First-principles data

Task: estimate the r2SCAN on HSE06 geometries result for Cu_Ga in GaN (charge -1, spin 1/2, about Cs symmetry, nucleus: Ga with 4 N at 1.92 to 1.97 Å, 3.14 Å from the atom with the most spin).
Answer: ⁶⁹Ga quadrupolar coupling constant CQ -8.65 MHz and integrated spin magnetization in the atom's Voronoi volume 0.001 electrons

Q: What does PBE0-D3(BJ)//ωB97X-D3(BJ) give for the gas-phase dissociation InMe2(PH3) → InMe(PH3) + CH3 (remark: not checked against measurements)?
A: The 0 K bond dissociation energy is 1.22 eV.

Task: estimate the rev-vdW-DF2 result for CH3CHO adsorbed on Ir(211).
Answer: adsorption-induced change in zero-point energy 0.03 eV, q_Bader(ads) -0.36 e, adsorption-induced work function shift Δφ for a surface area of 1.09 nm² per adsorbate -0.27 eV and harmonic ν_max of the adsorbate 3023 1/cm

Q: What does rev-vdW-DF2 on r2SCAN+rVV10 geometries give for one HF molecule in amorphous organosilicate dielectric (SiCOH) averaging 0.67 methyl groups per silicon atom (simulated as Si27C18O45H54) (lowest-energy site in one cell, centered 1.47 Å from the nearest atom of the pristine glass, shortest contact H–O 1.62 Å) (remark: not checked against measurements; the glass is a bond-switching model)?
A: The incorporation energy relative to the isolated gas species (negative if bound) is -0.52 eV.

Task: estimate the HSE06 result for K adatom on a freestanding InSe monolayer (remark: a carrier spreads over the cell; such sites, shapes and spins missed their lab check).
Answer: total spin magnetization for charge state 0 1 μB, K–Se bond length to the nearest neighbor (q = 0) 3.29 Å, perpendicular height of the K atom above the sheet's outermost atomic plane for q = 0 2.31 Å and net Bader charge of K in the 0 charge state 0.89 e

Q: What does rev-vdW-DF2 give for Rh(111) slab with a CO adsorbate layer (supercell area of 1.01 nm²)?
A: The φ (coverage 12.9 nm⁻²) is 7.44 eV, the mean Bader partial charge summed over each adsorbate, at 12.9 adsorbates per square nanometer is -0.18 e, the φ (coverage 15.9 nm⁻²) is 7.61 eV and the mean Bader partial charge summed over each adsorbate, at 15.9 adsorbates per square nanometer is -0.17 e.

Task: estimate the r2SCAN+rVV10 result for an unsupported 6-cation-layer HfO2 (100) slab cleaved from the antipolar Pbca phase (indexed with a = 10.0 Å, b = 5.2 Å, c = 5.0 Å, clean slab biaxially strained by -3%) (remark: not checked against measurements; it may have no barrier to the lower form; only metastable).
Answer: surface formation energy (mean of both faces, relative to the equally strained crystal) 2.4 J/m², energy with respect to strain-free monoclinic bulk (P21/c) 737.2 meV per cation, energy relative to the most stable structure found for this film 7 meV per cation and magnitude of the vacuum-level step across the film 0.00 eV

Q: What does r2SCAN give for solute Cu atoms in WSi2 (space group I4/mmm, tetragonal) (rich limits from the elemental reference phases or the onset of spontaneous vacancy formation, neglecting secondary compound phases) (remark: not checked against measurements; may not be converged with the cell's size; this route is in doubt)?
A: The W-rich equilibrium activation enthalpy of interstitial diffusion, with its most stable site as the zero of energy is 5.99 eV and the Si-rich equilibrium activation enthalpy of interstitial diffusion, with its most stable site as the zero of energy is 5.52 eV.

Q: What does harmonic transition-state theory on RPBE//rev-vdW-DF2 give for the bond scission of adsorbed MoHOF3 that gives MoOF3* and H* on molybdenum (110)?
A: The log10 k_fwd (s⁻¹) at 200 °C is 10.6, the log10 k_fwd (s⁻¹) at 300 °C is 11.1, the log10 k_fwd (s⁻¹) at 400 °C is 11.5 and the log10(k_rev/s⁻¹) at 300 °C, per site at unit coverages is 2.9.

Task: estimate the r2SCAN result for the N2 interstitial in amorphous In-Zn oxide with a cation ratio of In:Zn = 5:1 (site: beside a void, species at charge 0: N2 molecule, metal bonds: none for one N and In at 2.61 Å for the other, Fermi level: CBM, reference: N2 gas) (remark: a learned potential made the glass; not checked against measurements; without dispersion; one site in one model).
Answer: E^f (q = 0) 0.87 eV

Q: What does r2SCAN+rVV10 give for tetragonal P42/nmc HfO2 with Al substituting 6.25% of the cation sites and charge-compensating vacancies on 1.56% of the O sites (in-plane lattice fixed to the polar phase's (001) plane at -3% biaxial strain, most stable orientation of this phase, one Hf30Al2O63 special quasirandom structure) (remark: not checked against measurements; the tetragonal cell is distorted, and is tetragonal only on average)?
A: The minimum pseudocubic lattice parameter is 4.848 Å, the intermediate pseudocubic lattice constant is 5.066 Å and the largest pseudocubic lattice parameter is 5.234 Å.

Q: What does r2SCAN+rVV10//rev-vdW-DF2 give for CH3CHCH2 on Co/Si-terminated CoSi(100) in the presence of preadsorbed silicon (15.4 × 10¹⁴ atoms/cm²) (supercell area of 1.17 nm²) (remark: the same calculation in rev-vdW-DF2 missed its lab check on clean surfaces; the surface itself rearranges; the slab's lower magnetic state isn't used)?
A: The ΔE_ads (negative for stable adsorption) is -1.89 eV and the shift in adsorption energy vs. the clean surface (positive if weaker) is -0.42 eV.

Task: estimate the HSE06 on r2SCAN geometries result for P6_3mc ZnO with a substitutional Hf_Zn concentration of 8.8×10²⁰ cm⁻³ (2.08% of Zn sites) (periodic dopants in charge state q = 0, undoped lattice parameters from r2SCAN, w/o SOC) (remark: not checked against measurements).
Answer: carrier group velocity at the Fermi surface divided by that of the pristine host band, corrected for the array's zone folding 1.02, spectral weight of the unfolded band at the Fermi surface 98 %, projection of the band onto Hf atoms at the Fermi surface 1.0 % and replaced-atom character of the undoped band at the Fermi surface 0.9 %

Q: What does transition-state theory on HSE06-D3(BJ)//r2SCAN+rVV10 give for tricarbonyl(trimethylenemethane)ruthenium adsorbed on a full inhibitor layer of dichlorodimethylsilane (bound by SiMe2Cl2 + H* → SiC2H6Cl* + HCl; 2.6 per nm²), less one molecule per cell, on amorphous Si3N4 surface with 4.3 NH2 nm⁻² and 4.3 NH nm⁻² (A = 1.16 nm², P = 10 Pa) (remark: not checked against measurements; one patch of a glass that a learned potential made; the slab has a lower form; with estimated vibrations)?
A: The log10 of the fractional coverage of physisorbed or chemisorbed intact molecules in equilibrium with the gas at 250 °C, not counting reactions is -8.5.

Task: estimate the PBEsol result for the band of the symmetric C-H stretch of CH3 bonded to N (2 modes per cell) at the reacting site after the step O-H* + O-Hf(C5H5)(NMe2)2* → (O)2Hf(C5H5)(NMe2)* + HNMe2 (earlier: HfCp(NMe2)3 binds at O-H and loses NMe2 as HNMe2) on a-SiO2 surface at a coverage of 4.1 OH/nm² (1.5 nm² surface cell) (remark: not checked against measurements; one small patch, and a learned potential made the glass; the product may have lower forms).
Answer: IR intensity per cell with the field normal to the surface 320 km/mol

Q: What does LAK on r2SCAN geometries give for a Ga atom (bonded to 4 O; 3.38 Å from the defect) at an O vacancy holding two H (charge 0; as two H on metals; the missing O was bonded to 2 In, 1 Ga and 1 Zn; nearest metals In at 1.8 Å, Ga at 2.1 Å, Zn at 2.4 Å, In at 2.4 Å and In at 3.4 Å) in amorphous phase of In-Ga-Zn-O with 2:3:1 cation stoichiometry (remark: such values missed their lab check; a learned potential made the glass)?
A: The C_Q (e²qQ/h) of ⁷¹Ga is 12.9 MHz.

Q: What does r2SCAN+rVV10 give for O2 on the 2×1 Ge(100) surface, each dimer half OH- and half H-terminated, with the OH ends all on one side of the row (non-dissociative adsorption, θ = 0.78 nm⁻²) (remark: at best metastable, as a reacted form is lower in r2SCAN+rVV10; a bond of the surface opens)?
A: The surface preparation energy (distortion to the adsorption geometry) is 2.93 eV, the E_def(adsorbate) is 1.64 eV, the E_int between the deformed adsorbate and surface is -5.27 eV, the Ec^nl contribution to E_ads is -0.12 eV, the zero-point energy change upon adsorption (ΔZPE) is 0.06 eV and the highest-frequency harmonic mode of the adsorbate is 839 1/cm.

Q: What does HSE06 give for Pb3CdZr5 (space group P63/mcm, hexagonal) (cell and coordinates from the r²SCAN meta-GGA)?
A: The specific Sharvin conductance, (0001) plane is 0.479 ×10¹⁵ S/m², the specific Sharvin conductance, (10-10) plane is 0.193 ×10¹⁵ S/m², the specific Sharvin conductance, (11-20) plane is 0.197 ×10¹⁵ S/m² and the specific Sharvin conductance, (10-11) plane is 0.409 ×10¹⁵ S/m².

Task: estimate the B3LYP-D4/C-PCM result for the first transition state in the aqueous cleavage of the Si-Si bond of SiH2(OH)-Si(SiH3)3 (a cluster model of silicon) by F⁻ (3 further explicit waters, etchant at 1 mol/L, associative path; at this point: Si-F forms).
Answer: length of the Si–Si bond to the leaving group 2.348 Å, magnitude of the unstable-mode frequency 101 1/cm, interatomic distance r(Si-F) for the developing bond 2.162 Å and ∠(incoming group···central atom–leaving group) 82 deg

Q: What does rev-vdW-DF2 give for diffusion of subsurface N toward the Cu(100) surface (nitrogen at 1.7 atoms per nm², moving from its lowest energy minimum at depths of 2.15 to 4.3 Å to its lowest at depths up to 2.15 Å)?
A: The overall classical barrier height (ZPE excluded) is 0.92 eV, the zero-point energy correction to the barrier is -0.03 eV and the preexponential factor A at 300 °C is 9e+12 s⁻¹.

Q: What does transition-state theory with Eckart tunneling on r2SCAN-D4//ωB97X-D3(BJ) give for the silylation channel of the gas-phase Ga(CH3)3 + SiH4 reaction leading to Ga(SiH3)(CH3)2 + CH4 (remark: not checked against measurements)?
A: The log10 of the high-pressure-limit rate constant (cm³ molecule⁻¹ s⁻¹) at 100 °C is -28.9, the log10 of the high-pressure-limit rate constant (cm³ molecule⁻¹ s⁻¹) at 200 °C is -25.6, the log10 of the high-pressure-limit rate constant (cm³ molecule⁻¹ s⁻¹) at 300 °C is -23.3 and the log10 of the high-pressure-limit rate constant (cm³ molecule⁻¹ s⁻¹) at 400 °C is -21.6.

Task: estimate the r2SCAN + SOC result for NaSn5 (space group P-421m) (r2SCAN structure).
Answer: mean Fermi velocity vF 11.8 ×10⁵ m/s

Q: What does ωB97M-V/SMD//B3LYP-D4 give for the first transition state in the aqueous cleavage of the Si-Si bond of SiH2(OH)-SiH2PH2 (a cluster model of phosphorus-doped silicon) by HF (3 further explicit waters, etchant at 1 mol/L, associative path; at this point: Si-F forms and H transfer)?
A: The WBI(Si–Si_leaving) is 0.94, the IAO atomic charge at the Si centre is 0.91 e, the IAO atomic charge on the departing Si atom is 0.34 e and the Wiberg bond order (WBO) of the forming silicon–fluorine bond is 0.19.

Q: What does r2SCAN+rVV10//rev-vdW-DF2 give for RuHF4* → RuF4* + H* on the Al-terminated RuAl(100) surface (remark: the same calculation in rev-vdW-DF2 missed its lab check)?
A: The activation energy from the adsorbed reactant is 0.46 eV.